We ran r²SCAN on the (110) surface of alpha-ZrSi [Pnma] and found that its workfunction is 3.67 eV.

We ran r²SCAN on intermetallic Zr6PdZn [I4/mmm] and found that its r2SCAN London penetration depth λ_L in the clean limit, including any SOC correction is 87 nm, its intrinsic coherence length ξ_0 (r²SCAN, SOC-corrected where applicable) is 368 nm, its electron–phonon coupling constant times mean square phonon energy (r2SCAN, including any spin–orbit correction) is 88 meV² and its logarithmic average phonon frequency ω_log in r2SCAN, including any spin-orbit correction is 7.9 meV.

We ran G0W0 from r2SCAN on S1 Se2 Zr1 [P2_1/m] and found that its G₀W₀ onset energy for fast impact ionization by hot electrons is 4.88 eV, its calculated E_g (G0W0, as used in the ionization rates) is 1.51 eV, its onset energy of fast impact ionization for holes (G0W0) is 3.9 eV and its G_0W_0 lifetime τ_e at E − E_CBM = 15 eV is 0.59 fs.

When Ba2ZnTeO6 [C2/m] is calculated with r2SCAN, without spin-orbit coupling, at 300 K, the m*_DOS,e is 0.41 m_e and the density of states effective mass of holes m_dh is 6.31 m_e.

We ran r²SCAN on S4 Sc5 Si1 [I4/m] and found that its magnetic moment per atom is 0.00 μB per atom.

When As1 Ba4 Bi1 O1 [I4mm] is calculated with r2SCAN+rVV10, the bulk modulus B_0 is 37 GPa.

When intermetallic Sc2Co [I4/mcm] is calculated with r²SCAN, the rms Fermi velocity is 1.93 10⁵ m/s, the a-axis plasma frequency is 2.65 eV, the b-axis plasma frequency is 2.65 eV and the plasma frequency ω_p along c is 1.55 eV.

We ran HSE06 on As3 Cs1 O8 [C2/c] and found that its calculated lowest direct bandgap is 4.65 eV and its theoretical density is 4.55 g/cc.

When BiRuTe [P21/c] is calculated with HSE06, the calculated band gap is 0.83 eV.

When the (100) face of I4 Na1 Sb1 [P2/c] is calculated with r2SCAN+rVV10, the ionization energy is 6.36 eV.

When the (010) surface of KBaBP2O8 [Cc] is calculated with r²SCAN, the surface energy per unit area is 0.73 J/m².

We ran r²SCAN on hübnerite (manganese tungstate) (remark: without scattering by spins) and found that its κ_ph,a (300 K, r2SCAN BTE) is 5.15 W/(m·K), its phonon thermal conductivity along b at room temperature from r²SCAN Boltzmann transport calculations is 3.67 W/(m·K), its phonon thermal conductivity along the c axis at room temperature from r2SCAN Boltzmann transport calculations is 7.82 W/(m·K), its r2SCAN-BTE orientationally averaged lattice thermal conductivity at room temperature in the isotopically pure limit is 5.57 W/(m·K) and its lattice contribution to the thermal conductivity at room temperature, maximized over direction (Boltzmann equation, r2SCAN functional) is 7.87 W/(m·K).

When Ca3SnF2 (calcium tin fluoride) [Cmcm] is calculated with AMSET without the carriers' screening of phonons (r2SCAN's bands fitted to HSE06's, with spin-orbit coupling), the electron mobility at 600 K (AMSET) is 12 cm²/(V s), the AMSET power factor at 600 K and optimal electron doping is 12.4 μW/(cm K²), the Seebeck coefficient calculated with AMSET at 600 K and an electron concentration of 10¹⁹ cm⁻³ is -431 μV K⁻¹, the maximum n-type thermoelectric figure of merit at 600 K for an assumed κ_L is 0.52, the μ_e (AMSET, 600 K, second-best axis) is 5 cm²/(V s) and the inverse electron lifetime due to polar phonons in the impurity-free crystal at 600 K is 251.5 per ps.

We ran r²SCAN on intermetallic Sc8Ni2Rh [C2/m] and found that its theoretical density is 4.45 g/cc, its energy relative to competing phases is -3 meV per atom, its E_coh is 4.65 eV per atom and its N(E_F) is 0.82 per eV per atom.

When Li7Ti12NbO30 (lithium titanium niobium oxide) [R3] is calculated with r2SCANh, the high-frequency dielectric constant is 5.05.

When the (112) face of intermetallic KPtIn6 [P4/mmm] is calculated with r²SCAN, the surface energy per unit area is 0.63 J/m².